At the PET-OMat-S (machine-learned potential) level, SrCaTiMnO6 [Pmmm] (-1.5% biaxial strain in the (001) plane) shows a volume of 11.3 Å³ per atom.

According to PET-OMat-S (machine-learned potential), AgAlPtRh [Pmmm] has a shear modulus (Hill average) of 49.07 GPa, a Young's modulus (Hill average) of 134.5 GPa, a Poisson's ratio (Hill average) of 0.371, a longitudinal speed of sound in a polycrystal of 4.494 km/s, a transverse speed of sound in a polycrystal of 2.036 km/s and an elastic Debye temperature of 276.0 K.